Within r2SCAN+rVV10, a Si dangling bond (backed by two Si and one Ge, a centre of the Pb family) near the interface of SiO2 on Si0.75Ge0.25(001) strained to Si (0.9 Å into the Si0.75Ge0.25 from interface 1, total charge 0, reaction: Si-H + NH3 → Si-NH2 + H2) (remark: one path at one site in one model; not checked against measurements) is found to have an EIS − [E(neutral passivated site) + E(NH3, gas)] of -0.31 eV, a TS energy vs. isolated neutral passivated site + NH3(g) of 1.11 eV and a final-state energy EFS measured from the neutral passivated site and gas-phase NH3 at infinite separation of -0.16 eV. a Ge dangling bond back-bonded to three O atoms near the GeO2/Ge(001) interface (3.7 Å into the amorphous GeO2 from interface 2, total charge 0, reaction: Ge-H + NH3 → Ge-NH2 + H2) was studied in RPBE (remark: one path at one site in one model; the bonds that change differ from those named; not checked against measurements), where its EIS − [E(neutral passivated site) + E(NH3, gas)] equals 0.75 eV.